| Crystal | Space group | Theory | Result |
|---|---|---|---|
| Li2Ba2TeO6 | R-3m | r2SCAN meta-GGA | electron occupation of the 5p subshell per barium atom 5.9; mean energy of the filled barium 5p states measured from the valence band edge -10.73 eV; electron occupation of the 5s subshell per tellurium atom 0.7; mean energy of the filled tellurium 5s states measured from the valence band edge -8.70 eV; electron occupation of the 5p subshell per tellurium atom 1.2; mean energy of the filled tellurium 5p states measured from the valence band edge -4.80 eV |
| rhombohedral Sc-Pd-Cu compound Sc<sub>3</sub>Pd<sub>4</sub>Cu | R-3m, no. 166 | r2SCAN meta-GGA | copper electric field gradient (V<sub>zz</sub>) -0.17 ×10²¹ V/m²; (V<sub>xx</sub> − V<sub>yy</sub>)/V<sub>zz</sub> at the Cu site 0.00; size of the Cu NMR quadrupolar coupling C<sub>Q</sub> 0.904 MHz; highest-frequency Cu NQR line 0.452 MHz |
| tetragonal ScHf<sub>5</sub>Si<sub>4</sub> (scandium hafnium silicide) | P4/m, no. 83 | r2SCAN meta-GGA | bulk modulus B 141 GPa |
| SrAu2BiSb | P21/m | r2SCAN+rVV10 | Sr-4d N(E<sub>F</sub>) per eV per Sr atom 0.16; Au-5d N(E<sub>F</sub>) per eV per Au atom 0.067; Bi-6s N(E<sub>F</sub>) per eV per Bi atom 0.036; Bi-6p N(E<sub>F</sub>) per eV per Bi atom 0.42; Sb-5s N(E<sub>F</sub>) per eV per Sb atom 0.014; Sb-5p N(E<sub>F</sub>) per eV per Sb atom 0.24 |